Q: What does r²SCAN give for La4AlN3 (space group P4/nmm)?
A: The bulk modulus is 78 GPa.